Compound & Case & Theory & Ru–N_ring bond distance [Å] & Shortest Ru–O(aqua) bond length [Å] & Ru–H2O bond length (max) [Å] \\
\hline
aqueous [Ru(C6H4N3)(H2O)5]⁺ & octahedral, singlet, ligand bound by 1 ring N; ligand, in any protonation state: benzotriazole & B3LYP-D4/C-PCM with no outer waters & 1.976 & 2.133 & 2.198 \\
[Ru(C$_3$H$_4$N$_2$)$_2$(H$_2$O)$_4$]3+ cation in aqueous media & octahedral, doublet, ligand bound by 2 ring N, protonated at ring N ×2; ligand, in any protonation state: pyrazole & B3LYP-D4/C-PCM with no outer waters & 1.996 & 2.086 & 2.105 \\